Within r2SCAN+D3(BJ), monoclinic ordered PtSe1.4Te0.6 (Cm) is found to have an average interlayer spacing of 5.147 Å.

Within HSE06+D3, Hf2ZrS4Te2 (C2/m) is found to have an average interlayer spacing of 6.475 Å.

Within HSE06+D3, monoclinic In3Ga3SSe5 (Cm) is found to have an average interlayer spacing of 8.424 Å.

Within r2SCAN+D3(BJ), monoclinic ordered W0.5Mo0.5S1.5Te0.5 (Cm) is found to have an average interlayer spacing of 6.522 Å.